Simulation summary

DFT (r2SCAN) gives Hf6SiBi2 [P-62m] an unscreened intraband plasma energy of 2.03 eV, a lowest-energy plasmon of 17.48 eV, a total solar absorptance of an opaque surface of 46 %, a T_vis of a 10 nm film of 18 %, a hyperbolic window width of 0.00 eV and an avg. Im ε_inter for λ from 800 to 2500 nm of 31.
DFT (r2SCAN) gives Ag2GaSn [P4/mmm] an unscreened intraband plasma energy of 9.01 eV, a lowest principal unscreened plasma frequency of 8.20 eV, a lowest-energy plasmon of 12.75 eV, a −Re(ε)/Im(ε) at a wavelength of 633 nm of 1.2, a total solar absorptance of an opaque surface of 19 % and a T_vis of a 10 nm film of 23 %.
DFT (r2SCAN) gives Ti3SiC [Pnma] an unscreened intraband plasma energy of 3.42 eV, a lowest principal unscreened plasma frequency of 1.81 eV, a lowest-energy plasmon of 19.08 eV, a total solar absorptance of an opaque surface of 48 %, a T_vis of a 10 nm film of 27 % and a hyperbolic window width of 0.00 eV.
DFT (r2SCAN) gives LaAg4Al2 [I4/mmm] an unscreened intraband plasma energy of 4.68 eV, a lowest principal unscreened plasma frequency of 4.55 eV, a lowest-energy plasmon of 11.33 eV, a −Re(ε)/Im(ε) at a wavelength of 633 nm of 0.07, a total solar absorptance of an opaque surface of 39 % and a T_vis of a 10 nm film of 20 %.
DFT (r2SCAN) gives Sc2Al [P6_3/mmc] an unscreened intraband plasma energy of 2.96 eV, a lowest principal unscreened plasma frequency of 2.67 eV, a lowest-energy plasmon of 13.82 eV, a −Re(ε)/Im(ε) at a wavelength of 633 nm of 0.14, a total solar absorptance of an opaque surface of 47 % and a T_vis of a 10 nm film of 34 %.
DFT (r2SCAN) predicts that Ag4Au5In [P4/mmm] has an unscreened intraband plasma energy of 7.79 eV, a −Re(ε)/Im(ε) at a wavelength of 633 nm of 3.3, a total solar absorptance of an opaque surface of 17 %, a T_vis of a 10 nm film of 44 %, a hyperbolic window width of 0.00 eV and an avg. Im ε_inter for λ from 800 to 2500 nm of 28.
DFT (r2SCAN) predicts that Na2MgPdH6 [P4/mmm] has an unscreened intraband plasma energy of 4.23 eV, a lowest principal unscreened plasma frequency of 0.73 eV, a lowest-energy plasmon of 2.81 eV, a width of the transparent region above the plasmon frequency of 0.10 eV, a −Re(ε)/Im(ε) at a wavelength of 633 nm of 1.8 and a total solar absorptance of an opaque surface of 45 %.
DFT (r2SCAN) predicts that LaMgPd2Ga [I-4m2] has an unscreened intraband plasma energy of 4.85 eV, a lowest principal unscreened plasma frequency of 3.96 eV, a lowest-energy plasmon of 11.89 eV, a −Re(ε)/Im(ε) at a wavelength of 633 nm of 0.79, a total solar absorptance of an opaque surface of 33 % and a T_vis of a 10 nm film of 41 %.
DFT (r2SCAN) gives SrAu4Sn12 [Im-3] an unscreened intraband plasma energy of 3.07 eV, a lowest-energy plasmon of 12.58 eV, a −Re(ε)/Im(ε) at a wavelength of 633 nm of 0.35, a total solar absorptance of an opaque surface of 33 %, a T_vis of a 10 nm film of 15 % and an avg. Im ε_inter for λ from 800 to 2500 nm of 54.
DFT (r2SCAN) gives Mg4Au3Ga [P4/mmm] an unscreened intraband plasma energy of 8.39 eV, a lowest principal unscreened plasma frequency of 8.04 eV, a lowest-energy plasmon of 9.35 eV, a −Re(ε)/Im(ε) at a wavelength of 633 nm of 2.7, a total solar absorptance of an opaque surface of 13 % and a T_vis of a 10 nm film of 25 %.
DFT (r2SCAN) gives PdGa8 [I4/mmm] an unscreened intraband plasma energy of 9.21 eV, a lowest principal unscreened plasma frequency of 8.68 eV, a lowest-energy plasmon of 13.62 eV, a −Re(ε)/Im(ε) at a wavelength of 633 nm of 1.9, a total solar absorptance of an opaque surface of 11 % and a T_vis of a 10 nm film of 12 %.
DFT (r2SCAN) predicts that Ta4ZnB [P4/mcc] has an unscreened intraband plasma energy of 3.48 eV, a lowest principal unscreened plasma frequency of 2.75 eV, a lowest-energy plasmon of 21.23 eV, a total solar absorptance of an opaque surface of 43 %, a T_vis of a 10 nm film of 20 % and a hyperbolic window width of 0.00 eV.